Computed values

1. Cr2Cu3Ge (chromium copper germanide) (space group No. 194): r²SCAN (remark: not the ground state) calculated density 7.424 g/cm³, average nearest-neighbor distance 2.545 Å, a 4.888 Å, cell length c 7.939 Å, average nearest-neighbor distance at the 16-coordinate Cr site 2.890 Å
2. Co-Cu-Al compound CoCuAl2 (space group No. 123): PBEsol calculated density 6.064 g/cm³, average nearest-neighbor distance 2.478 Å, a 2.859 Å, cell length c 5.910 Å, average nearest-neighbor distance at the 14-coordinate Co site 2.640 Å
3. C16H10CdN4O2 (space group No. 2): rVV10 calculated density 2.002 g/cm³, average nearest-neighbor distance 1.215 Å, a 3.840 Å, b-axis length 8.601 Å, cell length c 10.62 Å, average nearest-neighbor distance at the 2-coordinate Cd site 2.263 Å
4. CdHgZn4Se6 (cadmium mercury zinc selenide) (space group No. 156): r²SCAN calculated density 5.834 g/cm³, average nearest-neighbor distance 2.499 Å, a 4.104 Å, cell length c 20.45 Å, average nearest-neighbor distance at the 4-coordinate Se site 2.531 Å
5. Al3P2As (space group No. 15): r²SCAN calculated density 3.606 g/cm³, average nearest-neighbor distance 2.511 Å, a 6.292 Å, b-axis length 10.85 Å, cell length c 6.241 Å, β (conventional cell) 109.7 degrees
6. CoPtAl6 (space group R3m): PBEsol calculated density 5.762 g/cm³, average nearest-neighbor distance 2.650 Å, a 2.816 Å, cell length c 52.36 Å, average nearest-neighbor distance at the 12-coordinate Pt site 2.712 Å
7. Y2ZnSnN4 (space group Pm): PBEsol calculated density 5.589 g/cm³, average nearest-neighbor distance 2.132 Å, a 4.722 Å, b-axis length 3.731 Å, cell length c 7.049 Å, β (conventional cell) 90.82 degrees
8. C26H8Cl2F14N2O4 (space group No. 2): r2SCAN+D3(BJ) calculated density 1.989 g/cm³, average nearest-neighbor distance 1.282 Å, a 5.281 Å, average distance from the Cl site to its first coordination shell 1.729 Å
9. Sr-Ni-Pt-In compound Sr4Ni3PtIn4 (space group No. 6): r²SCAN calculated density 6.923 g/cm³, average nearest-neighbor distance 2.864 Å, a 7.533 Å, b-axis length 4.497 Å, cell length c 8.362 Å, β (conventional cell) 90.37 degrees
10. Nb-Li compound Nb4Li3 (space group No. 191): r²SCAN calculated density 5.629 g/cm³, average nearest-neighbor distance 2.541 Å, a 4.936 Å, cell length c 5.487 Å, average nearest-neighbor distance at the 12-coordinate Li site 2.829 Å
11. YPdAs2 (yttrium palladium arsenide) (space group No. 129): PBEsol calculated density 7.576 g/cm³, average nearest-neighbor distance 2.728 Å, a 3.999 Å, cell length c 9.461 Å, average nearest-neighbor distance at the 12-coordinate Y site 3.055 Å
12. Pb3HgTe4 (lead mercury telluride) (space group No. 2), P-1 atomic arrangement: PBEsol calculated density 8.644 g/cm³, average nearest-neighbor distance 3.031 Å, a 4.483 Å, b-axis length 7.689 Å, cell length c 7.812 Å
13. Ti-Nb compound TiNb4 (space group No. 87): r²SCAN calculated density 7.827 g/cm³, average nearest-neighbor distance 2.810 Å, a 7.344 Å, cell length c 3.300 Å, average nearest-neighbor distance at the 8-coordinate Ti site 2.889 Å
14. YPtAlGe (yttrium platinum aluminum germanide) (space group No. 63): PBEsol calculated density 8.383 g/cm³, average nearest-neighbor distance 2.624 Å, a 3.928 Å, b-axis length 18.14 Å, cell length c 4.266 Å, average nearest-neighbor distance at the 14-coordinate Y site 3.218 Å
15. Rb4NaLiB2P4 (space group No. 8): r²SCAN calculated density 2.545 g/cm³, average nearest-neighbor distance 2.436 Å, a 12.34 Å, b-axis length 5.115 Å, cell length c 12.23 Å, β (conventional cell) 119.1 degrees
16. Cd3BeS2Te2 (space group No. 6): HSE06 calculated density 5.138 g/cm³, average nearest-neighbor distance 2.415 Å, a 7.293 Å, b-axis length 4.227 Å, cell length c 7.438 Å, β (conventional cell) 110.3 degrees
17. In6AlN5Sb2 (space group No. 160): r²SCAN calculated density 6.266 g/cm³, average nearest-neighbor distance 2.217 Å, a 3.388 Å, cell length c 82.33 Å, average nearest-neighbor distance at the 4-coordinate N site 2.122 Å
18. MgZnO2 (magnesium zinc oxide) (space group No. 156): PBEsol calculated density 4.260 g/cm³, average nearest-neighbor distance 1.973 Å, a 3.267 Å, cell length c 5.130 Å, shortest interatomic distance involving Zn 1.981 Å
19. HfTiIr6 (space group Fm-3m): r²SCAN calculated density 19.28 g/cm³, average nearest-neighbor distance 2.759 Å, a 7.804 Å, average nearest-neighbor distance at the 12-coordinate Ti site 2.759 Å
20. Hf2Ir2Co2InPb (space group No. 115): r²SCAN calculated density 14.71 g/cm³, average nearest-neighbor distance 2.776 Å, a 4.552 Å, cell length c 6.435 Å, average nearest-neighbor distance at the 8-coordinate Pb site 2.806 Å
21. Ti-Ru-Ga compound Ti3Ru2Ga3 (space group No. 189): r²SCAN calculated density 7.395 g/cm³, average nearest-neighbor distance 2.626 Å, a 6.886 Å, cell length c 3.034 Å, average nearest-neighbor distance at the 12-coordinate Ga site 2.864 Å
22. Sb3Ga2P2As3 (space group Cm): PBEsol calculated density 5.096 g/cm³, average nearest-neighbor distance 2.487 Å, a 12.36 Å, b-axis length 3.890 Å, cell length c 12.33 Å, β (conventional cell) 119.5 degrees
23. Ca6SO2I6 (space group No. 162): r2SCAN+D3(BJ) calculated density 4.131 g/cm³, average nearest-neighbor distance 2.775 Å, a 6.947 Å, cell length c 10.25 Å, average nearest-neighbor distance at the 3-coordinate I site 3.050 Å
24. NbCu2 (space group Immm): PBEsol calculated density 9.039 g/cm³, average nearest-neighbor distance 2.601 Å, a 2.601 Å, b-axis length 3.938 Å, cell length c 7.893 Å, average nearest-neighbor distance at the 12-coordinate Nb site 2.677 Å
25. In2MnZnF6 (indium manganese zinc fluoride) (space group No. 225), uniaxial [110] strain of -2%: PBEsol calculated density 5.383 g/cm³, average nearest-neighbor distance 2.219 Å, shortest center-to-vertex distance in the Zn coordination polyhedron 2.041 Å, longest Zn bond length in the first coordination shell 2.063 Å, mean ε_trans 0.753 %
26. Ca-V-Ni-Pd compound Ca2V2Ni11Pd (space group No. 139): r²SCAN calculated density 7.697 g/cm³, average nearest-neighbor distance 2.497 Å, a 5.250 Å, cell length c 14.62 Å, average nearest-neighbor distance at the 12-coordinate V site 2.528 Å
27. ZrNi4Sb (space group F-43m), -1.2% biaxial strain in the (001) plane: PBEsol calculated density 9.326 g/cm³, average nearest-neighbor distance 2.529 Å, shortest center-to-vertex distance in the Sb coordination polyhedron 2.811 Å, longest Sb bond length in the first coordination shell 2.959 Å, strain perpendicular to the (001) plane 1.683 %
28. Pb2STe (space group No. 26): PBEsol calculated density 6.569 g/cm³, average nearest-neighbor distance 2.870 Å, a 4.717 Å, b-axis length 9.681 Å, cell length c 6.356 Å, average nearest-neighbor distance at the 4-coordinate Pb site 2.993 Å
29. Cs2LiScCl6 (cesium lithium scandium chloride) (space group No. 225): r²SCAN calculated density 3.252 g/cm³, average nearest-neighbor distance 2.742 Å, a 10.27 Å, average nearest-neighbor distance at the 6-coordinate Sc site 2.504 Å
30. Zn5SeTe4 (space group No. 119): r²SCAN calculated density 5.567 g/cm³, average nearest-neighbor distance 2.597 Å, a 4.268 Å, cell length c 30.01 Å, average nearest-neighbor distance at the 4-coordinate Zn site 2.610 Å
31. Bi4As2O3 (space group No. 164): r2SCAN+D3(BJ) calculated density 9.371 g/cm³, average nearest-neighbor distance 2.543 Å, a 3.859 Å, cell length c 14.20 Å, average distance from the O site to its first coordination shell 2.492 Å
32. Ti4CoCu3 (space group Pmm2): r²SCAN calculated density 6.589 g/cm³, average nearest-neighbor distance 2.523 Å, a 3.041 Å, b-axis length 6.175 Å, cell length c 5.920 Å, average nearest-neighbor distance at the 14-coordinate Co site 2.742 Å